First-principles data

| Formula | Space group | System | Method | Remark | Hole conductivity effective mass (directional harmonic mean) [mₑ] |
|---|---|---|---|---|---|
| CdMnS2 | Cm | biaxially strained by -1% in the (100) plane | SCAN | doubtful | 0.681 |